First-principles data

[DFT-r2SCAN] Sr2Zn4GaSnGe2 in Amm2 (remark: without LO-TO splitting): highest phonon wavenumber at q = 0 (without LO–TO splitting) = 237 1/cm
[MACE-MPA-0+D3(BJ) (machine-learned potential)] Al₂S₂BrI in No. 25 (remark: without LO-TO splitting): highest phonon wavenumber at q = 0 (without LO–TO splitting) = 382 1/cm
[DFT-r2SCAN] Cu2ZnTiS2Se2 in Fmm2 (remark: without LO-TO splitting): highest phonon wavenumber at q = 0 (without LO–TO splitting) = 398 1/cm
[DFT-HSE06] TaPt₂ in No. 63, +0.75% uniaxial strain along [100] (remark: without LO-TO splitting): highest phonon wavenumber at q = 0 (without LO–TO splitting) = 182 1/cm
[DFT-r2SCAN] La₂O₂Se in No. 139 (remark: without LO-TO splitting): highest phonon wavenumber at q = 0 (without LO–TO splitting) = 448 1/cm
[B3LYP] RaInO6I in P312 (remark: without LO-TO splitting): highest phonon wavenumber at q = 0 (without LO–TO splitting) = 681 1/cm
[DFT-PBEsol] Ta₇Pt in No. 139 (remark: without LO-TO splitting): highest phonon wavenumber at q = 0 (without LO–TO splitting) = 189 1/cm
[DFT-r2SCAN] LaOBr in No. 129, at 1.5 GPa (remark: without LO-TO splitting): highest phonon wavenumber at q = 0 (without LO–TO splitting) = 453 1/cm
[PET-OMat-S (machine-learned potential)] CdHgS₂ in No. 160, at 4.5 GPa (remark: without LO-TO splitting): highest phonon wavenumber at q = 0 (without LO–TO splitting) = 311 1/cm
[DFT-PBEsol] CdBeSe₂ in No. 8 (remark: without LO-TO splitting): highest phonon wavenumber at q = 0 (without LO–TO splitting) = 503 1/cm
[PET-OMAD-S (machine-learned potential)] Ga₅PAsSb₃ in No. 160, -0.8% biaxial strain in the (10-10) plane (remark: without LO-TO splitting): highest phonon wavenumber at q = 0 (without LO–TO splitting) = 344 1/cm
[DFT-HSE06] L21 MnCo₂Al (remark: doubtful; without LO-TO splitting): highest phonon wavenumber at q = 0 (without LO–TO splitting) = 291 1/cm